First-principles data

* monoclinic HfO<sub>2</sub> (P2<sub>1</sub>/c, no. 14), Al–Nb defect pair (AlHf–NbHf), q = 0: r2SCAN meta-GGA O QTAIM charge (single atom, 2.9 Å from the defect centre, higher-valued of 2 site types there) -1.33 e, Bader charge of one O atom 3.1 Å from the defect center (lower value of the 2 types at that distance) -1.37 e, O QTAIM charge (single atom, 3.1 Å from the defect centre, higher-valued of 2 site types there) -1.25 e, net Bader charge of one hafnium atom located 3.1 Å from the centre of the defect 2.66 e, net Bader charge of one oxygen atom located 3.2 Å from the centre of the defect -1.31 e, net Bader charge of one oxygen atom located 3.7 Å from the centre of the defect -1.40 e